With HSE06+D3(BJ), we obtain for N in C2/c (remark: doubtful: it relaxed to a cell whose proportions differ from the given one's by over 8%) a volume of 21 A^3/atom. With rVV10, we obtain for trigonal Mg2H2O3 in P-3m1 (-1% [11-20] uniaxial strain) a calculated smallest valence-to-conduction band gap at the same k-point of 3.662 eV. With HSE06+D3(BJ), we obtain for trigonal Sn2S2SeTe in P3m1 a calculated bandgap energy of 0.0 eV. Calculations on monoclinic lanthanum niobate in P2/c with GGA-PBEsol yield a formation energy per atom of -3.2 eV per atom. With GGA-PBEsol, we obtain for tetragonal Ti2Al3 in P4/m a volume of 16 A^3/atom. With DD-RSH-CAM, we obtain for MgZnS2 in P3m1 (+2.4% biaxial strain in the (0001) plane) a calculated smallest valence-to-conduction band gap at the same k-point of 4.122 eV. Calculations on cubic VRhSn in F-43m with GGA-PBEsol (remark: without LO-TO splitting) yield a highest optical phonon frequency at Γ of 230 cm-1. Calculations on tetragonal VTl2F4 in I4/mmm ((001) in-plane biaxial strain of +2.4%, no out-of-plane cell relaxation) with GGA-PBEsol yield a density of states N(E) averaged over approximately E_F ± 0.2 eV of 0.512 states/eV per atom, a spin polarisation near the Fermi level of 77.24 %, a largest local spin magnetic moment μ_spin of 2.125 Bohr magnetons, a total energy per atom referenced to zero strain of 7.153 meV per atom and a mean biaxial stress (tension positive) of 2.608 GPa. With HSE06, we obtain for Ti3Cu4 in I4/mmm a total magnetic moment per atom of 0.1 μB/atom. Calculations on orthorhombic SiCl3Br in Pmn21 with r²SCAN+D3(BJ) (remark: without LO-TO splitting) yield a highest optical phonon frequency at Γ of 600 cm-1. Calculations on rhombohedral CaCu3 in R-3m with r²SCAN+SOC yield a calculated bandgap energy of 0.0 eV. With r²SCAN, we obtain for indium antimonide a cell length a of 6.556 Å, a calculated density of 5.578 g/cm3, a ⟨d_NN⟩ of 2.839 Å, a shortest Sb–neighbor distance in the first coordination shell of 2.839 Å and a longest Sb–neighbour distance in the first coordination sphere of 2.839 Å. Experiment gives InSb (F-43m) a = 6.479 Å (cubic) and a density of 5.77 g/cm³ (300 K).